{"formula": "Ga2B5N6As", "sg": "Cm, no. 8", "case": "neutral B vacancy (site 3 of 5), 42-atom cell, from the pure elements", "xc": "DFT (r2SCAN)", "formation energy [eV]": 2.72}
{"formula": "intermetallic CaMg2Cu4", "sg": "I4/mmm, no. 139", "case": "neutral Ca antisite on the Mg site, 28-atom cell, from the pure elements", "xc": "rVV10", "remark": "doubtful: it includes the strain energy of another functional's geometry", "formation energy [eV]": 0.80}
{"formula": "Pb3S2Te", "sg": "P-1, no. 2", "case": "neutral Pb vacancy (next to 5 S and 1 Te), 24-atom cell, from the pure elements", "xc": "r2SCAN+SOC", "remark": "doubtful: it includes the strain energy of another functional's geometry", "formation energy [eV]": 2.06}
{"formula": "sodium barium niobium oxide NaBaNb2O6", "sg": "Cmmm, no. 65", "case": "neutral O self-interstitial, 30-atom cell, from the pure elements", "xc": "DFT (r2SCAN)", "formation energy [eV]": -1.20}